Computed values

[r2SCAN+rVV10] C₄H₂N₅O₆Rb [Pc]: hole effective mass m_h* at 18° from the (100) normal = 8.1 mₑ, b-axis hole mass m_h,b = 15 mₑ
[r2SCAN+rVV10] KAcSnS₄ [P2₁/m]: b-axis hole mass m_h,b = 0.26 mₑ, effective hole mass along a direction 2° from the a axis = 3.6 mₑ, hole effective mass at 2° from the normal to the ab plane = 14 mₑ
[DFT (r2SCAN)] RbNaBi₂O₄ [C2]: hole effective mass at 10 degrees from the crystallographic c direction = 0.92 mₑ, b-axis hole mass m_h,b = 3.3 mₑ, hole effective mass m_h* at 10° from the (100) normal = 7.2 mₑ
[DFT (r2SCAN)] K₂F₁₃ [P1̄]: effective hole mass parallel to a = 4.7 mₑ
[DFT (r2SCAN)] Rb₃NaW₂O₈ [P3̄m1]: effective hole mass parallel to the ab plane = 6.4 mₑ, hole effective mass along [001] = 9.4 mₑ
[r2SCAN+rVV10] SrBiAlS₄ [P2₁/m]: b-axis hole mass m_h,b = 0.55 mₑ, hole effective mass at 11° from the normal to the ab plane = 1.9 mₑ, effective hole mass along a direction 11° from the a axis = 4.3 mₑ
[r2SCAN+U] RbUF5 [P21/c]: hole effective mass along [001] = 9.1 mₑ
[DFT (r2SCAN)] Sr₆V₉O₂S₂₂ [P1̄]: effective hole mass parallel to a = 4.8 mₑ
[r2SCAN+rVV10] CsTlSnCl4 [I4mm]: effective hole mass parallel to the ab plane = 0.18 mₑ
[r2SCAN+U] Li₅MnO₄ [P1̄]: effective mass of holes at an angle of 19° to [110] = 2.1 mₑ, effective mass of holes at an angle of 6° to [11̄0] = 5.2 mₑ, hole effective mass at 4° from the normal to the ab plane = 31 mₑ
[r2SCAN+rVV10] C16H20INO2 [P-1]: effective hole mass parallel to a = 2.1 mₑ
[r2SCAN+rVV10] Mg₂SiSe₄ [I4̄2m]: effective hole mass parallel to the ab plane = 1.3 mₑ, hole effective mass along [001] = 2.3 mₑ